DFT results

hexagonal aluminum diboride (AlB2) in P6/mmm, No. 191 was studied in DFT (r2SCAN), where its DOS near EF (about ±0.2 eV) equals 0.116 states/eV per atom, its free-carrier plasma energy averaged over all directions equals 9.157 eV, its intraband plasma energy for polarisation parallel to the basal plane equals 8.396 eV, its Drude plasma energy ħω_p along the c axis equals 10.52 eV, its product of resistivity and electron mean free path, averaged over directions equals 9.211 10⁻¹⁶ Ω m² and its bulk resistivity × MFP, basal plane equals 11.28 10⁻¹⁶ Ω m².